1. rhombohedral potassium niobium oxide, under an applied pressure of 4 GPa: r2SCAN+rVV10 conduction-band effective mass 0.60 m_0
2. N2ScY (R3m, rhombohedral): DFT (PBE) (remark: doubtful) conduction-band effective mass 0.92 m_0
3. ordered ZnSe0.5Te0.5 (P-4m2, tetragonal): DFT (PBEsol) conduction-band effective mass 0.09 m_0
4. CaCdC2O6 (R-3), on the lattice of CaMgC2O6: DFT (PBE) conduction-band effective mass 1.08 m_0
5. ordered Ga0.5Al0.5Sb (P-4m2, tetragonal): PBEsol+D3(BJ) conduction-band effective mass 0.12 m_0
6. ordered Mg0.5Hg0.5Se (P3m1, trigonal): DFT (PBE) conduction-band effective mass 0.05 m_0
7. C2SiTi (P3m1, trigonal): DFT (PBEsol) (remark: doubtful) conduction-band effective mass 0.26 m_0
8. ordered MgS0.5Te0.5 (P-4m2, tetragonal): DFT (PBEsol) conduction-band effective mass 0.25 m_0